First-principles data

* KAgZrTe3 [Cmcm]: r2SCAN V/N 31 Å^3/atom